orthorhombic KMgPO$_4$ (space group Pna2$_1$) by r2SCAN+rVV10 => density ρ 2.67 g cm⁻³, energy relative to competing phases 6 meV atom⁻¹, energy of cohesion 5.27 eV/atom
ScNiGa3 (space group Pm-3m) by r²SCAN => net spin moment 0.00 Bohr magnetons per atom